atomic H adsorbed on Ir(111), with a quarter layer of O in fcc hollows (2×2), coverage 0.98 per nm² by RPBE (remark: not checked against measurements) → energy of adsorption, negative when adsorption is favorable -2.64 eV, adsorption energy referenced to half a gas-phase H₂ molecule -0.35 eV
the second transition state in the aqueous cleavage of the Ge-S bond of GeH2(OH)-SGeH3 (a cluster model of GeS2) by HF, 3 further explicit waters, etchant at 1 mol/L, associative path; at this point: Ge-S breaks and H transfer by ωB97M-V/SMD//B3LYP-D4 → bond order (Wiberg) of the Ge–S linkage to the departing fragment 0.22, IAO-derived charge of the germanium center 1.17 e, IAO partial charge of the leaving sulfur atom -0.58 e
Ge-doped 4H-SiC (P6₃mc, 1.0×10²¹ cm⁻³, 2.08% of C sites substituted), uncharged dopants in a regular array, each on a quasi-cubic site next to 4 silicon atoms, r2SCAN lattice as before doping, 3m symmetry at the dopant, SOC ignored by HSE06 on r2SCAN geometries (remark: this method missed its lab check; another form is close in energy, and other methods may prefer it; other states lie between the host-like edges) → calculated doping-induced band gap change between the host-like band edges -0.341 eV
alpha-Al₂O₃, Br at the O position, overall spin moment 0 μB when the defect charge is +1, 1 μB when it is 0 by HSE06 (remark: one charge is never the lowest (negative U); from an extrapolated curve; such values missed their lab check) → structural relaxation energy of the q = 0 state from the atomic positions of the q = +1 state 2.55 eV
reaction of Rh(acac)2* with O* to form Rh(CH₃C(O)CHC(CH₂)O)(acac)* and OH* on the Rh(111) surface, acac: acetylacetonate by RPBE//rev-vdW-DF2 (remark: this method puts whole depositions too far uphill) → reaction energy relative to isolated adsorbed species, without coadsorbate interactions 0.01 eV
antipolar orthorhombic (Pbca) ZrO2 with Gd on 6.25% of the cation sites, Ge on 3.12% of the cation sites and compensating vacancies on 1.56% of the O sites, stress-free, one quasi-random Zr29Gd2GeO63 cell by r2SCAN+rVV10 → O effective coordination number 3.3, mean bond length of oxygen atoms 2.136 angstrom
hexagonal GaN, Ir at the Ga position, charge state +2 by HSE06 (partly with r2SCAN force constants) + T-matrix (remark: not checked against measurements; the defect's scattering is probably a little low; a weak resonance can come from the cell's size; from a small supercell, whose images affect the defect strongly) → resonant frequency of phonon–defect scattering 2.6 THz
otherwise H-covered 4H-SiC(0001) with bilayer steps, reaction SiH3* → SiH2* + H* (decomposition of an adsorbed fragment; the group's H moves to a surface C atom that is two bonds from its site) at two neighbouring atoms of a step's edge (C-SiH3 and bare C), 2.62 nm² cell by r2SCAN+rVV10 (remark: this method missed its lab check on barriers) → E_act 0.71 eV, activation energy of the reverse reaction 1.46 eV
single Hf-for-Al substitution in the surface plane of Al₃Sc(111) with mixed Al/Sc termination by rev-vdW-DF2 (remark: this method missed its lab check on pure metals) → formation energy of substitutional Hf on the Al site (referenced to the elemental solids) 1.16 eV, solute segregation energy (zero at the corresponding site 4.9 Å deep, negative where this site is more stable) -0.02 eV
interfacial O in the Cu(111)/N-TiN(111) coincidence interface (N-terminated TiN), areal solute density 1/0.66 nm⁻², commensurate 4:3 surface cells, θ = 30°, ε(TiN) = -2.4%, -2.4% by r2SCAN (remark: not checked against measurements; an idealized interface, with no sites tried inside the TiN) → E_seg,FS (interstitial site in bulk Cu, solute on the Cu fracture surface, negative if favourable) -1.88 eV
amorphous In-Ga-Zn oxide (In:Ga:Zn = 1:4:1), Ga atom (neighbours O at 1.79, 1.89, 1.95, 2.04 and 2.18 Å; nearest metal Ga at 2.96 Å; 2.4 Å from the defect) at interstitial H (charge +1; as a hydroxyl; nearest metals Ga at 2.4 Å, Ga at 2.5 Å, Ga at 2.6 Å, Ga at 2.6 Å and In at 2.7 Å) by r2SCAN ΔSCF (remark: not checked against measurements; a learned potential made the glass; without the cell's charged background, about 0.2 eV higher per unit of positive charge) → XPS chemical shift ΔEb of the Ga 2p level relative to its mean in the defect-free film 0.37 eV
gaseous SiCl2(C2H4)⁻, doublet, rearranged, anion of: dichloro(ethylene)silicon by ωB97X-D3(BJ) → charge on the Si atom from Hirshfeld population analysis (HPA) -0.05 e, minimum Hirshfeld atomic charge q(Cl) -0.33 e, highest Hirshfeld charge on any Cl atom -0.31 e, Hirshfeld spin population ρ_spin(Si) 0.10, unpaired spin population on each chlorine from Hirshfeld analysis 0.01